First-principles data

| Compound | Case | Functional | Bader charge of the Ru atom in charge state +1 [e] | Bader charge of the Ru atom in charge state 0 [e] | Bader charge of the Ru atom in charge state -1 [e] |
|---|---|---|---|---|---|
| cuprite (Cu<sub>2</sub>O) | Ru<sub>Cu</sub> | DFT (r2SCAN) | 0.58 | 0.43 | 0.29 |